Calculated properties

- AlCl₃* on Al/Cu-terminated θ-CuAl₂(101): rev-vdW-DF2 shortest Al–Cu bond length between adsorbate and surface 2.38 Å, shortest Al-Al bond length at the adsorbate/surface interface 3.04 Å, shortest Cl–Al bond length between adsorbate and surface 2.29 Å, length of the longest Al-Cl bond within the adsorbed species 2.42 Å